DFT results

non-crystalline Al2O3 layer over a non-crystalline InGa3Zn2O8 underlayer, Al atom (bonded to 4 O at 1.74 to 1.83 Å; 2.7 Å from the defect's centre; 2.7 Å into the amorphous Al2O3 from the interface) at an O vacancy with added 2 H (charge +4; 0.4 Å into the amorphous Al2O3 from the interface) in a stack; hybrid DFT (HSE06) (remark: one small model of the interface; includes a wider rearrangement of the stack; an unsure alignment; the passivant doesn't stay bonded at the defect); ground-state intrinsic atomic orbital charge q_IAO of Al 1.37 e
non-crystalline Al2O3 layer over a non-crystalline SiO2 underlayer, Al atom (bonded to 3 O at 1.72 to 1.97 Å and 1 Al at 2.57 Å; 2.6 Å from the defect's centre; 0.7 Å into the amorphous Al2O3 from the interface) at an O vacancy with added H (charge -1; 1.4 Å into the amorphous Al2O3 from the interface) in a stack; hybrid DFT (HSE06) (remark: one small model of the interface; includes a wider rearrangement of the stack); ground-state intrinsic atomic orbital charge q_IAO of Al 0.88 e
Al2O3/Al0.25Ga0.75N(0001) interface, Al atom (bonded to 4 O at 1.75 to 1.78 Å; 2.2 Å from the defect's centre; 4.4 Å into the amorphous Al2O3 from the interface at the Ga face (0001) of Al0.25Ga0.75N) at interstitial H (charge +1; 4.9 Å into the amorphous Al2O3 from the interface at the N face (000-1) of Al0.25Ga0.75N) in a stack; hybrid DFT (HSE06) (remark: one small model of the interface; the glass has partly ordered); ground-state intrinsic atomic orbital charge q_IAO of Al 1.37 e